Simulation summary

compound	system	theory	remark	result
gaseous MoF2Cl	name: chlorodifluoromolybdenum	ωB97M-V//ωB97X-D3(BJ)	-	Mo-centred 4d character of the orbital holding the additional electron in the structurally relaxed anion 65 %; F-centred 2p character of the orbital holding the additional electron in the structurally relaxed anion 13 %; Mo-centred 5s character of the orbital holding the additional electron in the structurally relaxed anion 11 %; Cl-centred 3p character of the orbital holding the additional electron in the structurally relaxed anion 6 %; excess-electron orbital weight outside the occupied free-atom shells (relaxed anion) 4 %; RMS radius of the excess-electron orbital in the relaxed anion 1.5 angstrom
gaseous Mo(allyl)2	name: bis(allyl)molybdenum	ωB97M-V//ωB97X-D3(BJ)	a ground state's spin is unsure	Mo-centred 4d character of the orbital holding the additional electron in the structurally relaxed anion 56 %; C-centred 2p character of the orbital holding the additional electron in the structurally relaxed anion 32 %; Mo-centred 5s character of the orbital holding the additional electron in the structurally relaxed anion 7 %; RMS radius of the excess-electron orbital in the relaxed anion 1.9 angstrom
gaseous MoCl5(NCO)	name: pentachloro(isocyanato)molybdenum	ωB97M-V//ωB97X-D3(BJ)	-	Mo-centred 4d character of the orbital holding the additional electron in the structurally relaxed anion 60 %; Cl-centred 3p character of the orbital holding the additional electron in the structurally relaxed anion 37 %; RMS radius of the excess-electron orbital in the relaxed anion 1.8 angstrom
gaseous MoMe2	name: dimethylmolybdenum	ωB97M-V//ωB97X-D3(BJ)	a ground state's spin is unsure	Mo-centred 4d character of the orbital holding the additional electron in the structurally relaxed anion 48 %; Mo-centred 5s character of the orbital holding the additional electron in the structurally relaxed anion 47 %; RMS radius of the excess-electron orbital in the relaxed anion 1.8 angstrom
gaseous Mo(tBu)F5	name: (tert-butyl)pentafluoromolybdenum	ωB97M-V//ωB97X-D3(BJ)	-	Mo-centred 4d character of the orbital holding the additional electron in the structurally relaxed anion 70 %; F-centred 2p character of the orbital holding the additional electron in the structurally relaxed anion 23 %; excess-electron orbital weight outside the occupied free-atom shells (relaxed anion) 6 %; RMS radius of the excess-electron orbital in the relaxed anion 1.3 angstrom
gaseous MoCp2F	name: bis(cyclopentadienyl)fluoromolybdenum	ωB97M-V//ωB97X-D3(BJ)	-	Mo-centred 4d character of the orbital holding the additional electron in the structurally relaxed anion 60 %; C-centred 2p character of the orbital holding the additional electron in the structurally relaxed anion 32 %; F-centred 2p character of the orbital holding the additional electron in the structurally relaxed anion 5 %; RMS radius of the excess-electron orbital in the relaxed anion 1.8 angstrom
gaseous MoHCl4	name: tetrachlorohydridomolybdenum	ωB97M-V//ωB97X-D3(BJ)	-	Mo-centred 4d character of the orbital holding the additional electron in the structurally relaxed anion 66 %; Cl-centred 3p character of the orbital holding the additional electron in the structurally relaxed anion 30 %; RMS radius of the excess-electron orbital in the relaxed anion 1.7 angstrom
gaseous MoO2(OH)	name: hydroxodioxomolybdenum	ωB97M-V//ωB97X-D3(BJ)	-	Mo-centred 4d character of the orbital holding the additional electron in the structurally relaxed anion 61 %; Mo-centred 5s character of the orbital holding the additional electron in the structurally relaxed anion 27 %; O-centred 2p character of the orbital holding the additional electron in the structurally relaxed anion 10 %; RMS radius of the excess-electron orbital in the relaxed anion 1.6 angstrom
gaseous Mo(C6H6)(CO)2	name: (benzene)dicarbonylmolybdenum	ωB97M-V//ωB97X-D3(BJ)	-	Mo-centred 4d character of the orbital holding the additional electron in the structurally relaxed anion 39 %; C-centred 2p character of the orbital holding the additional electron in the structurally relaxed anion 35 %; Mo-centred 5s character of the orbital holding the additional electron in the structurally relaxed anion 12 %; O-centred 2p character of the orbital holding the additional electron in the structurally relaxed anion 9 %; excess-electron orbital weight outside the occupied free-atom shells (relaxed anion) 5 %; RMS radius of the excess-electron orbital in the relaxed anion 2.1 angstrom
gaseous MoH2F	name: fluorodihydridomolybdenum	ωB97M-V//ωB97X-D3(BJ)	-	Mo-centred 4d character of the orbital holding the additional electron in the structurally relaxed anion 74 %; Mo-centred 5s character of the orbital holding the additional electron in the structurally relaxed anion 13 %; F-centred 2p character of the orbital holding the additional electron in the structurally relaxed anion 6 %; excess-electron orbital weight outside the occupied free-atom shells (relaxed anion) 4 %; RMS radius of the excess-electron orbital in the relaxed anion 1.5 angstrom
gaseous MoMeCl2	name: dichloro(methyl)molybdenum	ωB97M-V//ωB97X-D3(BJ)	-	Mo-centred 4d character of the orbital holding the additional electron in the structurally relaxed anion 75 %; Cl-centred 3p character of the orbital holding the additional electron in the structurally relaxed anion 18 %; RMS radius of the excess-electron orbital in the relaxed anion 1.6 angstrom
gaseous MoOClBr	name: bromochlorooxomolybdenum	ωB97M-V//ωB97X-D3(BJ)	-	Mo-centred 4d character of the orbital holding the additional electron in the structurally relaxed anion 76 %; Mo-centred 5s character of the orbital holding the additional electron in the structurally relaxed anion 19 %; RMS radius of the excess-electron orbital in the relaxed anion 1.5 angstrom
gaseous MoO2F2	name: difluorodioxomolybdenum	ωB97M-V//ωB97X-D3(BJ)	-	Mo-centred 4d character of the orbital holding the additional electron in the structurally relaxed anion 62 %; O-centred 2p character of the orbital holding the additional electron in the structurally relaxed anion 15 %; F-centred 2p character of the orbital holding the additional electron in the structurally relaxed anion 12 %; Mo-centred 5s character of the orbital holding the additional electron in the structurally relaxed anion 4 %; excess-electron orbital weight outside the occupied free-atom shells (relaxed anion) 5 %; RMS radius of the excess-electron orbital in the relaxed anion 1.4 angstrom
gaseous MoF(OH)	name: fluoro(hydroxo)molybdenum	ωB97M-V//ωB97X-D3(BJ)	a ground state's spin is unsure	Mo-centred 4d character of the orbital holding the additional electron in the structurally relaxed anion 76 %; O-centred 2p character of the orbital holding the additional electron in the structurally relaxed anion 13 %; F-centred 2p character of the orbital holding the additional electron in the structurally relaxed anion 6 %; RMS radius of the excess-electron orbital in the relaxed anion 1.4 angstrom
gaseous Mo(NtBu)2Br	name: bromobis(tert-butylimido)molybdenum	ωB97M-V//ωB97X-D3(BJ)	-	Mo-centred 4d character of the orbital holding the additional electron in the structurally relaxed anion 69 %; Mo-centred 5s character of the orbital holding the additional electron in the structurally relaxed anion 24 %; RMS radius of the excess-electron orbital in the relaxed anion 1.6 angstrom
gaseous MoEtCl4	name: tetrachloro(ethyl)molybdenum	ωB97M-V//ωB97X-D3(BJ)	-	Mo-centred 4d character of the orbital holding the additional electron in the structurally relaxed anion 68 %; Cl-centred 3p character of the orbital holding the additional electron in the structurally relaxed anion 28 %; RMS radius of the excess-electron orbital in the relaxed anion 1.6 angstrom
gaseous MoOCl(OtBu)	name: (tert-butoxo)chlorooxomolybdenum	ωB97M-V//ωB97X-D3(BJ)	-	Mo-centred 4d character of the orbital holding the additional electron in the structurally relaxed anion 71 %; Mo-centred 5s character of the orbital holding the additional electron in the structurally relaxed anion 24 %; RMS radius of the excess-electron orbital in the relaxed anion 1.6 angstrom
gaseous MoEtCl3	name: trichloro(ethyl)molybdenum	ωB97M-V//ωB97X-D3(BJ)	-	Mo-centred 4d character of the orbital holding the additional electron in the structurally relaxed anion 69 %; Cl-centred 3p character of the orbital holding the additional electron in the structurally relaxed anion 26 %; RMS radius of the excess-electron orbital in the relaxed anion 1.7 angstrom
gaseous Mo(C6H6)(CO)	name: (benzene)(carbonyl)molybdenum	ωB97M-V//ωB97X-D3(BJ)	-	Mo-centred 4d character of the orbital holding the additional electron in the structurally relaxed anion 43 %; C-centred 2p character of the orbital holding the additional electron in the structurally relaxed anion 39 %; O-centred 2p character of the orbital holding the additional electron in the structurally relaxed anion 12 %; excess-electron orbital weight outside the occupied free-atom shells (relaxed anion) 6 %; RMS radius of the excess-electron orbital in the relaxed anion 2.0 angstrom
gaseous MoCl2	name: molybdenum dichloride	ωB97M-V//ωB97X-D3(BJ)	-	Mo-centred 4d character of the orbital holding the additional electron in the structurally relaxed anion 77 %; Cl-centred 3p character of the orbital holding the additional electron in the structurally relaxed anion 20 %; RMS radius of the excess-electron orbital in the relaxed anion 1.6 angstrom
gaseous MoCl2(NMe2)	name: dichloro(dimethylamido)molybdenum	ωB97M-V//ωB97X-D3(BJ)	-	Mo-centred 4d character of the orbital holding the additional electron in the structurally relaxed anion 45 %; N-centred 2p character of the orbital holding the additional electron in the structurally relaxed anion 42 %; H-centred 1s character of the orbital holding the additional electron in the structurally relaxed anion 9 %; RMS radius of the excess-electron orbital in the relaxed anion 1.9 angstrom
gaseous Mo(allyl)(CO)2	name: (allyl)dicarbonylmolybdenum	ωB97M-V//ωB97X-D3(BJ)	-	Mo-centred 4d character of the orbital holding the additional electron in the structurally relaxed anion 60 %; C-centred 2p character of the orbital holding the additional electron in the structurally relaxed anion 23 %; O-centred 2p character of the orbital holding the additional electron in the structurally relaxed anion 12 %; RMS radius of the excess-electron orbital in the relaxed anion 1.9 angstrom
gaseous MoClBr	name: bromochloromolybdenum	ωB97M-V//ωB97X-D3(BJ)	-	Mo-centred 4d character of the orbital holding the additional electron in the structurally relaxed anion 76 %; Br-centred 4p character of the orbital holding the additional electron in the structurally relaxed anion 12 %; Cl-centred 3p character of the orbital holding the additional electron in the structurally relaxed anion 10 %; RMS radius of the excess-electron orbital in the relaxed anion 1.6 angstrom